ZnMoN₂ (#186), Naᵢ center
functional: DFT-r2SCAN
voltage for inserting one sodium atom: -3.45 V
change in cell volume induced by one extra sodium atom: 11.6 Å³
change in the cell's net magnetic moment due to a single sodium interstitial: 0.00 Bohr magnetons

In₂Al₄O₉ (#165), Naᵢ center
functional: DFT-r2SCAN
remark: with one Al atom pushed out of its site, may include the filling of a band
voltage for inserting one sodium atom: -2.87 V